Computed values

- K2PbSn2Se4 (C2/m), (010)-oriented surface, 8.3 Å film: HSE average nearest-neighbor distance 2.751 Å, film thickness t from the outermost nuclear positions 8.255 Å, minimum interatomic distance 2.542 Å
- Ag4Cu (I4/m), (101)-oriented surface, 10.0 Å film: r²SCAN average nearest-neighbor distance 2.739 Å, film thickness t from the outermost nuclear positions 9.184 Å, minimum interatomic distance 2.694 Å
- CaYAuGe (F-43m), (110)-oriented surface, 7.5 Å film: r²SCAN average nearest-neighbor distance 3.007 Å, film thickness t from the outermost nuclear positions 5.516 Å, minimum interatomic distance 2.896 Å
- PtSeTe (C2/m), (010)-oriented surface, 4.0 Å film: GGA-PBEsol average nearest-neighbor distance 2.465 Å, film thickness t from the outermost nuclear positions 2.117 Å, minimum interatomic distance 2.400 Å